First-principles data

transition-state theory on RPBE//r²SCAN+rVV10 gives the reaction N-Zr(NMe2)3* + N2H4 → N-Zr(NMe2)2(NHNH2)* + HNMe2 (co-reactant's ligand exchange; following N-H* + Zr(NMe2)4 → N-Zr(NMe2)3* + HNMe2; the grafted Zr is bonded to one NH and one NH2 of the surface) on β-Si3N4(0001) with 6.0 NH2 and 6.0 NH per nm² (1.50 nm² cell) (remark: r2SCAN+rVV10 missed its lab check on barriers) a base-10 logarithm of the forward reaction rate constant (s⁻¹) from the adsorbed complex at 100 °C of -3.5, a base-10 logarithm of the forward reaction rate constant (s⁻¹) from the adsorbed complex at 200 °C of 0.0, a base-10 logarithm of the forward reaction rate constant (s⁻¹) from the adsorbed complex at 300 °C of 2.3 and a base-10 logarithm of the forward reaction rate constant (s⁻¹) from the adsorbed complex at 400 °C of 3.9.

transition-state theory on r²SCAN+rVV10 predicts that the reaction O-H* + InEt3 → O-InEt2* + C2H6 (first ligand exchange) on hydroxylated α-cristobalite SiO2(101) (single silanols, 4.9 OH/nm²) (lateral cell size 1.63 nm²) (remark: this method missed its lab check on barriers) has a base-10 logarithm of the forward reaction rate constant (s⁻¹) from the adsorbed complex at 100 °C of 6.9, a base-10 logarithm of the forward reaction rate constant (s⁻¹) from the adsorbed complex at 200 °C of 8.1, a base-10 logarithm of the forward reaction rate constant (s⁻¹) from the adsorbed complex at 300 °C of 8.8 and a base-10 logarithm of the forward reaction rate constant (s⁻¹) from the adsorbed complex at 400 °C of 9.4.